DFT results

Q: What does PBEsol (partly with r2SCAN force constants) + T-matrix and Boltzmann transport give for interstitial Ni (Ni_i) in w-AlN (neutral defect, directionally averaged) (remark: the same calculation in r2SCAN missed its lab check)?
A: The κL at 300 K with 1 × 10¹⁷ defects/cm³ is 312 W/m-K, the lattice thermal conductivity κL (300 K, 1e18 defects/cm³) is 304 W/m-K, the phonon contribution to the thermal conductivity at 300 K with 1 × 10¹⁹ defects per cm³ is 256 W/m-K, the 300 K lattice thermal conductivity at a defect density of 1E20 cm-3 is 138 W/m-K and the 300 K lattice thermal conductivity at a defect density of 1E21 cm-3 is 45.7 W/m-K.

Q: What does CCSD(T)//PBE0-D3(BJ) give for the gas-phase reaction MoCpH(CO)3 + H2 → MoH2(CO)3 + CpH (remark: not checked against measurements)?
A: The reaction enthalpy ΔHr at T = 298 K is 331.6 kJ/mol.